Computed values

Calculations on the reaction [C6H6N]* + MoOCl4 → Cl* + [C6H6N]MoOCl3 at a full inhibitor layer of aniline (bound by aniline + OH* → C6H6N* + H2O; 4.5 per nm²), less one molecule per cell, on amorphous Al<sub>2</sub>O<sub>3</sub> with 7.2 OH per 100 Å² of surface (1.11 nm² cell) with rev-vdW-DF2//r2SCAN+rVV10 (remark: not checked against measurements; from a constrained structure, not a true saddle; one patch of a glass that a learned potential made; the slab has a lower form) yield a ΔE<sub>TS</sub> (vs. separated reactants) of -0.06 eV and an activation energy from the adsorbed state of 0.86 eV.

Calculations on the reaction B (adatom) + Si (top layer) → B (top layer) + Si (adatom) (an adatom's exchange into the top layer) on clean Si<sub>0.5</sub>Ge<sub>0.5</sub>(001)-(2×1), coherently strained to the Si lattice constant (−2.0%) (2.36 nm² cell) with r2SCAN+rVV10 (remark: one random arrangement of the alloy) yield a ΔE<sub>ZPE</sub> of activation of -0.04 eV and a zero-point energy correction to the reaction energy of 0.00 eV.

Calculations on the aqueous cleavage of the Si-N bond of Si(NH2)2(OH)-NHSiH3 (a cluster model of silicon nitride) by water (helped by H2SO4) (3 further explicit waters, etchant at 1 mol/L, its parts already together, associative path) with ωB97M-V/C-PCM//B3LYP-D4 (remark: this method missed its lab check; the change with temperature is unreliable; probably overstates the barrier, as another protonated group would leave first; ωB97M-V's Si-N barriers are far below those from measured etch rates) yield a log10 of the reaction rate per bond in 1/s from the Eyring equation at 80 °C with the preassociated etchant complex at 1 M of 5.9 and a log10 of the reaction rate per bond in 1/s from the Eyring equation at 160 °C with the preassociated etchant complex at 1 M of 7.0.

With B2GP-PLYP-D3(BJ)//ωB97X-D3(BJ), we obtain for gaseous Te(SiMe3)2 (name: bis(trimethylsilyl)tellurium) (remark: not checked against measurements) a vertical IE of 7.66 eV and an IP_ad of 7.31 eV.